DFT results

Within PBEsol + Kubo-Greenwood, oxygen atoms inserted at random interstitial positions in Cu (space group Fm$\bar{3}$m, No. 225) (concentration of 5.8 per 100 host sites, no thermal vibrations, isotropic average) (remark: not checked against measurements) is found to have a residual resistivity of 38.7 μΩ cm and a residual resistivity per defect concentration of 6.7 μΩ cm per % of sites.

A Cl atom (bonded to Si, and to Mg of the surface; one of 4 alike) of intact adsorbed SiCl4 on bare MgO (100) substrate (coverage = 0.71/nm2) was studied in r2SCAN+rVV10 (remark: a bond of the surface opens), where its bond length Cl-Si equals 2.18 Å, its bond length Cl-Mg (to the surface) equals 2.63 Å and its height above the adsorbate-free surface's top heavy atom equals 2.7 Å.

Within r2SCAN+rVV10, the band of the antisymmetric Si-Cl stretch of Cl bonded to Si (mixed with the skeletal bend at Si bonded to three Cl and O; 2 modes per cell) at the reacting site after the step Hf-O-H* + SiCl4 → Hf-O-SiCl3* + HCl (earlier: HfCl4 binds at O-H and loses Cl as HCl, then H2O replaces the grafted group's Cl with OH, releasing HCl (three times)) on α-cristobalite SiO$_2$(101) slab bearing 4.9 single silanols (≡Si-OH) per square nanometer of surface (cell area 1.6 nm²) (remark: such values missed their lab check in r2SCAN+rVV10; the product may have lower forms) is found to have a harmonic wavenumber of the band's lowest mode of 595 cm-1, a harmonic wavenumber of the band's highest mode of 611 cm-1, a harmonic wavenumber (as seen by a field normal to the surface) of 609 cm-1 and a harmonic wavenumber (as seen by a field parallel to the surface) of 596 cm-1.

Within B2GP-PLYP-D3(BJ)//ωB97X-D3(BJ), the gas-phase dissociation TiCp2Cl2 → TiCp2Cl + Cl (remark: not checked against measurements) is found to have a bond dissociation energy at 0 K of 3.53 eV.

Within GGA-PBEsol, the band of the antisymmetric deformation of SnH3 bonded to Ge (2 modes per cell) at the reacting site after the step SnH4(g) → SnH3* + H* (at the two atoms of one dimer (bare Ge and bare Ge)) on (2×1) Si(001) with H termination everywhere else (cell area 2.4 nm²) (remark: not checked against measurements; the product may have lower forms) is found to have an infrared intensity (per cell, field normal to the surface) of 6.4 km/mol.

The complex formed by an oxygen self-interstitial and chlorine at the oxygen position in monoclinic ZrO$_2$ (space group P2$_1$/c, No. 14) (lowest formation energy configuration for each q) was studied in HSE (remark: not checked against measurements), where its change in formation energy at a hydrostatic volume change of -1.5% (charge +1, Fermi level at the valence band top) equals 110 meV, its change in formation energy at a hydrostatic volume change of +1.5% (charge +1, Fermi level at the valence band top) equals -144 meV, its change in formation energy at -2% biaxial strain in the (001) plane (charge +1, Fermi level at the valence band top) equals 525 meV, its change in formation energy at +2% biaxial strain in the (001) plane (charge +1, Fermi level at the valence band top) equals -458 meV, its change in formation energy at -1% strain under uniaxial stress along [100] (charge +1, Fermi level at the valence band top) equals -14 meV and its change in formation energy at +1% strain under uniaxial stress along [100] (charge +1, Fermi level at the valence band top) equals 7 meV.

Within r2SCAN+rVV10 on rescaled rev-vdW-DF2 geometries, C in place of one Ti atom 2.2 Å below the TiN(100) surface (structural relaxation displaces carbon from the site) (remark: the same calculation in rev-vdW-DF2 missed its lab check on pure metals; metastable, as a structure with a displaced host atom lies over 1 eV lower; reference state: run without spin, though it may be magnetic) is found to have a segregation energy (from the like site 4.2 Å deep, negative if this site is favored) of -0.14 eV.

SrTiO$_3$ (perovskite, 8 f.u. cell, 2 Ba in place of Sr) (one quasi-random cell, stress-free, space group Cm, pseudocubic axes a ≤ b ≤ c, single domain at 0 K and fixed strain) was studied in GGA-PBEsol (remark: the same calculation in r2SCAN+rVV10 missed its lab check; seems to include a switch that may be irreversible; the cell is polar, so this may be a frozen ferroelectric's response; omits the quantum motion that keeps real SrTiO3 non-polar), where its permittivity between fields of ±1 MV/cm (along a) equals 251, its polarization induced by 1 MV/cm (along a, in the stiffer sense) equals 12.26 μC/cm², its energy density stored at 1 MV/cm (along a, in the stiffer sense) equals 4.69 J/cm³, its polarization induced by 1 MV/cm (along a, in the softer sense) equals 32.02 μC/cm² and its energy density stored at 1 MV/cm (along a, in the softer sense) equals 4.28 J/cm³.

Within r2SCAN+rVV10, Sc-substituted wurtzite GaN (25% cation-site substitution) (zero stress, single Ga$_{36}$Sc$_{12}$N$_{48}$ SQS, homogeneous polarization switching via the nonpolar h-BN-like phase) (remark: not checked against measurements) is found to have a switching barrier of 268.2 meV per formula unit and an energy of the reversed state relative to the start, with the dopants left in place of 2.2 meV per formula unit.

The complex formed by an oxygen self-interstitial and hydrogen in an interstitial position in α-Al$_2$O$_3$ (space group R$\bar{3}$c, No. 167) (charge 0, spin 1/2, about C1 symmetry, nucleus: H with 1 O at 1.00 Å, part of the defect, 2.29 Å from the atom with the most spin) was studied in PBEsol on HSE06 geometries (remark: this charge is never the stable one), where its isotropic ¹H hyperfine coupling a equals -17.4 MHz, its axial ¹H hyperfine coupling b (A∥ = a + 2b) equals 18.2 MHz and its net spin on the atom (in its Voronoi cell) equals 0.015 electrons.

The reaction RuCp2 → Ru(C5H5)* + C5H5* (RuCp2 = bis(cyclopentadienyl)ruthenium) on Cu2O(100) with 5.6 bridging OH per nm² (a model of copper's native oxide) (1.43 nm² cell) was studied in HSE06-D3(BJ)//r2SCAN+rVV10 (remark: not checked against measurements), where its reaction energy (from the separated reactants to the adsorbed products, with the surface annealed) equals 1.84 eV.

Within r²SCAN, an In atom (bonded to 6 O; 3.86 Å from the defect) at interstitial H (charge +1; as a hydroxyl; nearest metals Ga at 2.4 Å, Ga at 2.5 Å, In at 2.7 Å, Ga at 2.8 Å and In at 3.5 Å) in low-density a-InGaZnO$_4$ (ρ = 5.53 g/cm³) (remark: not checked against measurements; a learned potential made the glass; without the cell's charged background, about 0.2 eV higher per unit of positive charge; with the core hole its sign may differ) is found to have an initial-state In 1s binding-energy shift (relative to its element's mean in the defect-free film) of 0.22 eV and an initial-state In 1s binding-energy shift (relative to the same atom without the defect) of 0.08 eV.

wurtzite ZnO with Mg on 33.3% of the cation sites ((0001) film at +1% biaxial strain, one quasi-random Zn32Mg16O48 cell, lowest unconstrained path found for polarization reversal in 48 formula units) was studied in r2SCAN+rVV10, where its volume per cation site (at the transition state) equals 23.89 Å³, its c/a ratio (at the transition state) equals 1.576 and its calculated band gap (at the transition state) equals 2.03 eV.

gaseous MoO(OEt)⁻ (triplet, anion of: ethoxooxomolybdenum) was studied in B2GP-PLYP-D3(BJ)//ωB97X-D3(BJ), where its electronic energy of the quintet relative to the triplet equals 0.53 eV.

polar o-ZrO$_2$ with 9.38% of the cations replaced by Ce (cell and ions relaxed to zero stress, single Zr$_{29}$Ce$_3$O$_{64}$ SQS cell) was studied in r2SCAN+rVV10 (remark: not checked against measurements), where its mean optical permittivity equals 5.24.

polar o-Hf$_{0.5}$Zr$_{0.5}$O$_2$ with 18.8% of the cations replaced by Tm and 4.69% of the O sites left vacant as compensation (cell and ions relaxed to zero stress, single Hf$_{13}$Zr$_{13}$Tm$_6$O$_{61}$ SQS cell) was studied in r²SCAN (remark: not checked against measurements; the polar phase is strongly distorted), where its mean optical permittivity equals 4.65.

hydrolytic cleavage of the titanium–oxygen bond of the TiO$_2$ model compound Ti(OH)$_2$F-OTi(OH)$_3$ by H$_3$O⁺ in aqueous acid (extra explicit H2O: 3, etchant: 1 mol/L, reaction type: hydrolysis) was studied in ωB97M-V/SMD//B3LYP-D4 (remark: this method missed its lab check; the metal has fewer neighbors than in many solids, so may react far more easily than its film; the metal may hold too few waters; ωB97M-V's barriers on metals are below measured ones; forms with a further bridge, which can be much lower, were left out), where its Gibbs energy barrier at 25 °C (largest rise from the reactants or any minimum reached first) equals 32.9 kJ/mol and its log10 of the Eyring rate per bond in s⁻¹ (25 °C, 1 mol/L of etchant) equals 7.0.

Within DD-PBE0, Cl_O in amorphous In-Ga-Zn-O (In:Ga:Zn = 2:1:1) (O site with Ga–O = 1.84 Å, Zn–O = 1.86 Å and In–O = 2.14 Å before defect formation) (remark: a learned potential made the glass; not checked against measurements; one site in one model; includes a lasting rearrangement of the glass) is found to have a reaction energy of filling the O vacancy (negative if favourable) (from ½Cl2, charge 0 when empty and +1 when filled, Fermi level at the conduction band minimum) of -2.00 eV and a reaction energy of filling the O vacancy (negative if favourable) (from ½Cl2, charge +2 when empty and +1 when filled, Fermi level at the conduction band minimum) of -2.25 eV.

Within PBEsol on r2SCAN geometries, Al on N's site (2.4 Å into the monoclinic HfO2(010) from the electrode's outer plane; nearest its centre are Al at 0.0 Å, O at 1.8 Å and O at 1.9 Å) in a stack of TiN(001)/monoclinic HfO$_2$(010)/TiN(001) capacitor with excess oxygen (3.7 atoms/nm²) (remark: atoms' shifts narrowly missed their lab check; one small model of the interface; includes a wider rearrangement of the stack; atoms move off their sites) is found to have an initial-state Hf 4f binding-energy shift caused by the defect (one atom 3.0 Å from the defect's centre, the higher in value of 2 sorts there) of 0.76 eV, an initial-state O 1s binding-energy shift caused by the defect (one atom 3.1 Å from the defect's centre) of -0.09 eV, an initial-state O 1s binding-energy shift caused by the defect (one atom 3.2 Å from the defect's centre) of -0.03 eV, an initial-state Ti 2p binding-energy shift caused by the defect (one atom 3.2 Å from the defect's centre) of -0.66 eV, an initial-state Hf 4f binding-energy shift caused by the defect (one atom 3.3 Å from the defect's centre) of 0.33 eV and an initial-state Ti 2p binding-energy shift caused by the defect (one atom 3.3 Å from the defect's centre, the lower in value of 2 sorts there) of -0.53 eV.

the Ti-N bond-breaking reaction in wet etching of an oxidized titanium nitride surface (modeled as the cluster Ti(OH)$_3$-NH$_2$) by aqueous HF (3 added explicit waters, c(etchant) = 1 mol/L, via initial addition of the new group to the metal) was studied in ωB97M-V/C-PCM//B3LYP-D4 (remark: this method missed its lab check; the change with temperature is unreliable; the metal has fewer neighbors than in many solids, so may react far more easily than its film; the metal may hold too few waters; ωB97M-V's barriers on metals are below measured ones), where its log10 of the Eyring rate per bond in s⁻¹ (80 °C, 1 mol/L of etchant) equals 8.6.

Within r²SCAN, V$_3$GeC (space group Cmcm, No. 63) (r2SCAN cell and atomic positions, with b > c > a) is found to have a mean Fermi velocity of 2.96 ×10⁵ m/s.

Within r2SCAN + Landauer transport, the hcp Ru(0001) / Zr-terminated P6/mmm Zr4Al3(10-10) junction (from bottom to top, 14:3 cell coincidence, strain no more than 2.3%, close-packed rows aligned) (remark: this method missed its lab check on sharp joins of pure metals; an idealized interface; a lower structure may exist) is found to have a specific resistance of 3.19 fΩ m², a mean electron reflection probability (incident from the lower Ru) of 88.0 %, a mean electron reflection probability (incident from the upper Zr4Al3) of 40.5 % and a Landauer conductance per area of 0.2012 ×10¹⁵ S/m².

Within PBE0-D3(BJ)//ωB97X-D3(BJ), the gas-phase ion-pair formation e⁻ + AsOBr3 → AsBr3⁺ + O⁻ + e⁻ (remark: not checked against measurements) is found to have a thermochemical threshold energy at 0 K of 11.18 eV.

IrI* + * → Ir* + I* on Ir(111), with * a surface site was studied in r2SCAN+rVV10//rev-vdW-DF2 (remark: this method puts whole depositions too far uphill), where its reaction energy (each species adsorbed separately) equals 0.11 eV.

Within r²SCAN, an O atom (bonded to 2 In and 1 Ga; 3.05 Å from the defect) at interstitial H (charge -1; as H on metal; nearest metals Ga at 1.7 Å, In at 1.9 Å, Zn at 2.7 Å, In at 3.1 Å and Zn at 3.2 Å) in amorphous In-Ga-Zn-O (In:Ga:Zn = 1:1:2) (remark: such values missed their lab check; a learned potential made the glass; usually not the lowest form at this charge) is found to have a quadrupole coupling C_Q of ¹⁷O of 4.07 MHz and a field-gradient asymmetry η of 0.55.

Within PBEsol on HSE06 geometries, a silicon vacancy in β-SiC (3C polytype, charge -1, spin 3/2, about Td symmetry, nucleus: Si with 4 C at 1.83 to 1.91 Å, 1.83 Å from the atom with the most spin, mean of 12 alike) is found to have a net spin on the atom (in its Voronoi cell) of 0.013 electrons.

the gas-phase dissociation ScCl → Sc + Cl was studied in B2GP-PLYP-D3(BJ)//ωB97X-D3(BJ) (remark: not checked against measurements; a ground state's spin is unsure), where its bond dissociation energy at 0 K equals 4.48 eV.

Off-center O on Si's site in Ni3Si (space group Pm-3m) was studied in RPBE (remark: not checked against measurements), where its formation energy relative to that of O's most stable site (extreme Ni-rich limit, where a native defect costs no energy) equals 0.00 eV, its formation energy relative to that of O's most stable site (extreme Si-rich limit, where a native defect costs no energy) equals 1.85 eV and its formation energy relative to that of O's most stable site (chemical potentials midway between their two extremes) equals 0.77 eV.

Within LAK + Landauer transport, the fcc Cu(111) / CsCl-type OsAl(110) junction (listed from the bottom up, matched at 12:5 surface cells, strained by up to 1.7%, each crystal's close-packed rows turned from the last one's by 5°) (remark: the same calculation in r2SCAN missed its lab check on sharp joins of pure metals; an idealized interface) is found to have a specific resistance of 1.12 fΩ m², a mean electron reflection probability (incident from the lower Cu) of 54.0 %, a mean electron reflection probability (incident from the upper OsAl) of 61.0 % and a Landauer conductance per area of 0.5129 ×10¹⁵ S/m².

Within RPBE on rescaled r2SCAN geometries, a free-standing (100) slab, 1.24 nm thick, of CoSi$_2$ (space group Fm$\bar{3}$m, No. 225) (9 atomic layers, Si-terminated on both sides, T = 300 K, transport along [011]) (remark: not checked against measurements) is found to have a ballistic conductance per width (Fermi level shifted by -0.2 eV) of 13.8 G₀/nm, a ballistic conductance per width (Fermi level shifted by -0.1 eV) of 14.3 G₀/nm, a ballistic conductance per width (Fermi level shifted by +0.1 eV) of 12.8 G₀/nm and a ballistic conductance per width (Fermi level shifted by +0.2 eV) of 11.2 G₀/nm.

Within ωB97M-V/SMD//B3LYP-D4, Si-N bond breaking in silicon nitride (modeled by the cluster Si(NH$_2$)$_3$-NH$_2$) by an aqueous F⁻/NH$_4$⁺ etchant (reactants plus 3 explicit H2O, preformed etchant complex conc. 1 M, associative mechanism) (remark: this method missed its lab check; ωB97M-V's Si-N barriers are far below those from measured etch rates) is found to have a Gibbs energy barrier at 25 °C (largest rise from the reactants or any minimum reached first) of 38.3 kJ/mol and a log10 of the Eyring rate per bond in s⁻¹ (25 °C, 1 mol/L of preassociated etchant) of 6.1.

The reaction O-H* + Ru(EtCp)2 → O-Ru(EtCp)* + EtCpH (Ru(EtCp)2 = bis(ethylcyclopentadienyl)ruthenium) at a full inhibitor layer of aniline (bound by aniline + OH* → C6H6N* + H2O; 4.2 per nm²) on OH-terminated amorphous HfO$_2$ (6.7 OH nm⁻²) (10 Pa gas pressure, 1.19 nm² cell) was studied in transition-state theory on optB88-vdW//r2SCAN+rVV10 (remark: not checked against measurements; from a constrained structure, not a true saddle; one patch of a glass that a learned potential made; the final products' energy is unknown; with estimated vibrations), where its log10 of the net rate per site in s⁻¹, ignoring competing reactions (150 °C) equals -53.7, its log10 of the net rate per site in s⁻¹, ignoring competing reactions (250 °C) equals -43.8 and its log10 of the net rate per site in s⁻¹, ignoring competing reactions (350 °C) equals -37.0.